Simulation summary

compound; symmetry; theory; result; measured
Fe2GeO4; Fd-3m; r²SCANh; cell parameter a 8.391 Å; a = 8.411 Å (spinel)
rock salt potassium fluoride; -; PBEsol; "polycrystalline shear modulus G 18.1 GPa; isotropic Young's modulus 45.9 GPa; isotropic transverse contraction ratio 0.269; elastic stiffness coefficient c11 69.7 GPa; elastic stiffness coefficient c12 14.8 GPa; elastic stiffness coefficient c13 14.8 GPa"; shear modulus 16.88 GPa (rock salt, 298 K, Hill average of single-crystal constants, ultrasonic pulse), Young's modulus 41 GPa, Poisson's ratio 0.28, C11 65.6 GPa (NaCl structure, single crystal, 298 K, adiabatic, ultrasonic), C12 15.2 GPa (cubic, single crystal, 295 K)